DFT results

- Ga-substituted ZnSe (F-43m, 1.56% Ga occupancy on the Zn site, 3.4×10²⁰ cm⁻³), periodic array of neutral dopants, at the undoped r2SCAN lattice, no spin-orbit coupling: TASK on r2SCAN geometries (remark: not checked against measurements; its carriers are neither clearly free nor bound) mean energy of the majority-spin Ga s level in the conduction band (above the valence band edge) 2.85 eV, bottom of the majority-spin Ga s level in the conduction band (above the valence band edge) 2.77 eV, top of the majority-spin Ga s level in the conduction band (above the valence band edge) 2.91 eV, filling of the majority-spin Ga s level in the conduction band 95 %, share on Ga of the majority-spin Ga s level in the conduction band 36 %